Compound & Symmetry & Functional & Remark & Effective mass of electrons [m₀] \\
\hline
rhombohedral potassium copper oxide (KCu₃O₂) & R3̄m & GGA-PBEsol & - & 1.42 \\
Li2HfF6 & P-31m & r²SCAN & doubtful & 4.62 \\